r2SCAN gives near-interface oxygen vacancy in a-HfO2/a-Al2O3 (distance to interface 1 = 0.9 Å, in a-HfO2, nearest neighbors 1 × Al, 2 × Hf) (remark: one site in one model; a metastable level in HSE06; the defect moves or rebonds away from this site; a nearby site is lower; a lower state of another sort isn't counted; not converged with the cell's size; a lower structure may be missing; the same calculation in HSE06 missed its lab check) a (+2/+1) charge transition level above the a-HfO2 VBM of 4.09 eV. HSE06 gives V_O–2H complex near the interface of a-HfO2 on a-SiO2 (in the amorphous SiO2, 5.5 Å away from interface 1) (remark: one site in one model; a metastable level; this method missed its lab check) a (+1/0) charge transition level above the a-HfO2 VBM of 0.56 eV.